HfSiO<sub>4</sub> (amorphous), reaction Si-O + HBr → Si-Br + H-O of one molecule with one Si-O bond, at a typical Si–O–Si linkage of 131°, breaking bond 1.6 Å, target Si bonded to 4 O, leaving O to 2 Si by PBE0-D3(BJ) on r2SCAN+rVV10 geometries (remark: a learned potential made the glass) → theoretical gap of the cell at Γ (before the molecule comes) 6.71 eV
Zr<sub>2</sub>Al<sub>2</sub>O<sub>7</sub> (amorphous), reaction Al-O + H2 → Al-H + H-O of one molecule with one Al-O bond, for one 1.86 Å Al–O bond chosen for a low-energy transition state, attacked Al bonded to 5 O, leaving O bonded to 2 Al and 2 Zr at 90°, 132° and 140° to that bond by PBE0-D3(BJ) on r2SCAN+rVV10 geometries (remark: a learned potential made the glass) → theoretical gap of the cell at Γ (before the molecule comes) 6.10 eV, theoretical gap of the cell at Γ (with the molecule beside it, before it reacts) 6.14 eV, theoretical gap of the cell at Γ (at the transition state) 6.17 eV, theoretical gap of the cell at Γ (in the product) 5.72 eV
amorphous SiOₓ with x = 1.5 (modelled as Si44O66), reaction Si-O + H2 → Si-H + H-O of one molecule with one Si-O bond, at one 1.66 Å bond picked for a low transition state, with the attacked Si bonded to 3 O and 1 Si, and the leaving O to 2 Si at an angle of 121° to the bond by PBE0-D3(BJ) on r2SCAN+rVV10 geometries (remark: the glass is a bond-switching model) → theoretical gap of the cell at Γ (before the molecule comes) 4.65 eV, theoretical gap of the cell at Γ (with the molecule beside it, before it reacts) 4.65 eV, theoretical gap of the cell at Γ (at the transition state) 4.34 eV, theoretical gap of the cell at Γ (in the product) 4.23 eV
amorphous GeSe, reaction Ge-Se + CH3OH → Ge-OCH3 + H-Se of one molecule with one Ge-Se bond, at one 2.58 Å bond picked as typical, with the attacked Ge bonded to 2 Se and 1 Ge, and the leaving Se to 3 Ge at angles of 92° and 93° to the bond by PBE0-D3(BJ) on r2SCAN+rVV10 geometries (remark: a learned potential made the glass) → theoretical gap of the cell at Γ (before the molecule comes) 1.97 eV, theoretical gap of the cell at Γ (with the molecule beside it, before it reacts) 1.93 eV, theoretical gap of the cell at Γ (at the transition state) 1.88 eV, theoretical gap of the cell at Γ (in the product) 1.83 eV
InGaZnO<sub>4</sub> (amorphous), reaction Zn-O + H2S → Zn-SH + H-O of one molecule with one Zn-O bond, for cleavage of one typical 2.01 Å bond between the Zn under attack (bound to 4 O) and the departing O (bound to 2 Zn and 2 In, at 107°, 118° and 127° to that bond) by r2SCAN+rVV10 (remark: a learned potential made the glass; the molecule falls apart with no barrier) → theoretical gap of the cell at Γ (in the product) 1.37 eV
GeS<sub>2</sub> (amorphous), reaction Ge-S + H2S → Ge-SH + H-S of one molecule with one Ge-S bond, site selected for a low-lying product state, Ge–S distance 2.42 Å, first shell of 2 S for the attacked Ge and 2 Ge for the leaving S, Ge–S–Ge = 89° by r2SCAN+rVV10 (remark: a learned potential made the glass; leaves out any barrier to the bond's final parting) → theoretical gap of the cell at Γ (at the transition state) 1.83 eV
FSG (SiOF) with 7 at.% F (modeled as Si<sub>36</sub>F<sub>8</sub>O<sub>68</sub>), reaction Si-F + H2S → Si-SH + HF of one molecule with one Si-F bond, one 1.58 Å bond taken as typical, bond lengths at the attacked Si: 1.58 Å to F and 1.60, 1.62, 1.62 Å to O, outgoing F attached to 1 Si by r2SCAN+rVV10 (remark: the glass is a bond-switching model) → theoretical gap of the cell at Γ (before the molecule comes) 6.39 eV, theoretical gap of the cell at Γ (with the molecule beside it, before it reacts) 4.45 eV, theoretical gap of the cell at Γ (at the transition state) 5.90 eV, theoretical gap of the cell at Γ (in the product) 4.97 eV
SrTiO<sub>3</sub> (amorphous), reaction Sr-O + H2 → Sr-H + H-O of one molecule with one Sr-O bond, at a representative 2.48 Å Sr–O bond, with the attacked Sr coordinated by 6 O, and the leaving O by 1 Ti and 3 Sr at 99°, 110° and 149° to that bond by PBE0-D3(BJ) on r2SCAN+rVV10 geometries (remark: a learned potential made the glass) → theoretical gap of the cell at Γ (before the molecule comes) 5.25 eV, theoretical gap of the cell at Γ (with the molecule beside it, before it reacts) 5.24 eV